crystal  system  functional  remark  result
unsupported (100) nanosheet comprising 8 cationic layers of orthorhombic Pca21-HfO2  bare slab, polar direction along c  r2SCAN+rVV10  not checked against measurements; the k-mesh can miss a band edge  IP (average of both sides) 7.67 eV; mean electron affinity of the two faces 3.38 eV; calculated band gap (counting any surface states) 4.29 eV
free-standing (010) slab of monoclinic (P21/c) Hf0.5Zr0.5O2 with 8 cation layers  clean surfaces, Hf and Zr occupying alternate lattice planes  HSE06 on r2SCAN+rVV10 geometries  not checked against measurements; the k-mesh can miss a band edge  IP (surface with the higher vacuum level) 8.96 eV; ionisation energy I measured to the lower of the slab's two vacuum levels 8.92 eV; electron affinity of the surface with the higher vacuum level 3.79 eV; electron affinity relative to the lower of the film's two vacuum levels 3.76 eV; calculated band gap (counting any surface states) 5.16 eV
free-standing (-111) slab of monoclinic (P21/c) ZrO2 with 5 cation layers  2 F in place of one O, substitution density 1 per 44 Å² on each surface  r2SCAN+rVV10  not checked against measurements; the k-mesh can miss a band edge  IP (average of both sides) 7.41 eV; mean electron affinity of the two faces 3.13 eV; calculated band gap (counting any surface states) 4.28 eV